At the r²SCAN level, BeThO3 (R3m) shows a calculated density of 8.41 g/cm^3 and a crystal binding energy relative to isolated atoms of 6.94 eV per atom.
At the r2SCAN+U level, CoK2O3 (Cmce) shows a formation energy of -1.43 eV per atom.
At the r²SCAN level, Cs2AgF (R-3m) shows a formation energy of -1.29 eV per atom.
According to HSEsol, ClInO (C2/m) has a calculated bandgap energy of 3.75 eV.
At the r²SCAN level, B2GeMoTi4 (I4/mcm) shows a shear modulus G of 108 GPa and an elastic modulus (E) of 268 GPa.
According to HSE, Na2FeGeS4 (I-4) has a calculated minimum direct band gap of 2.85 eV.
According to DD-r2SCANH with spin-orbit coupling, Cs2O4Sr (I-42d) has a difference between the lowest direct and fundamental band gaps (E_dir − Eg) in DD-r2SCANH of 0.18 eV.
At the optB86b-vdW level, TlAgS (C2/m) shows a calculated density of 7.57 g/cm^3 and a decomposition energy ΔEd (compound minus competing phases) of 28 meV per atom.